First-principles data

Within DFT-r2SCAN, tetragonal Ca$_{2}$PdSi$_{2}$ (P4/mbm) is found to have an unscreened Drude plasma energy of 2.69 eV, a minimum Drude plasma frequency over polarization directions of 1.75 eV, a lowest-energy plasmon of 14.26 eV, a percentage of solar radiation absorbed by an opaque slab of 51 %, a visible light transmittance of a 10 nm film of 28 % and a width of the hyperbolic frequency range of 0.00 eV.
Within DFT-HSE06, monoclinic NiTi$_{4}$O$_{4}$(PO$_{4}$)$_{4}$ (P2$_{1}$/c) is found to have a highest Ni on-site moment magnitude within atom-centered spheres of 1.78 Bohr magnetons and a highest O on-site moment magnitude within atom-centered spheres of 0.82 Bohr magnetons.